{"compound": "Sr4Ni2O7 (strontium nickel oxide)", "space_group": "Cmce", "method": "PBE+U", "atomic volume [A^3/atom]": 14.2}
{"compound": "Ru-Ir-Co compound Ru3Ir2Co", "space_group": "C2/m", "system": "+1% biaxial (100) strain at constant perpendicular cell length", "method": "DFT (PBEsol)", "near-Fermi-level density of states (DOS, window half-width ≈ 0.2 eV) [states/eV per atom]": 1.075, "degree of spin polarisation around E_F [%]": -1.90, "largest atomic spin magnetic moment [μB]": 0.743, "energy difference ΔE with respect to the unstrained lattice [meV per atom]": 6.296, "average in-plane stress (tensile positive) [GPa]": 7.692}